{"compound": "methylated a-SiO2 slab modeling SiOCH, bearing 2.8 Si-CH3 groups and 1.4 OH groups per nm²", "system": "reaction iPrOH → OiPr* + H* (by O-H scission, opening one of the surface's Si-O bonds; iPrOH = isopropanol), 1.45 nm² cell", "method": "r2SCAN+rVV10", "remark": "one patch of a glass that a learned potential made; the slab may have a lower form", "transition-state Bader charge of the reacting Si atom [e]": 3.35, "transition-state Bader charge of the reacting H atom [e]": 0.65}